1. free pair of neutral nitrogen and silver atoms, lowest-energy electronic solution found, classical scattering integral over the repulsive part of the pair potential, energy as E_CM: scalar-relativistic r²SCAN (remark: not checked against measurements) momentum transfer cross-section σ_mt at a collision energy of 100 eV 2.60 Å², momentum transfer cross-section σ_mt at a collision energy of 300 eV 1.55 Å², momentum transfer cross-section σ_mt at a collision energy of 1000 eV 0.784 Å², momentum transfer cross-section σ_mt at a collision energy of 3000 eV 0.351 Å²
2. dissociation of adsorbed CH₂CHC into adsorbed CHCHC and H on Mo/N-terminated β-Mo₂N(001): r²SCAN+rVV10//rev-vdW-DF2 (remark: not checked against measurements; the program warned about an electronic state) reaction energy E_rxn, non-interacting separate adsorbates 0.86 eV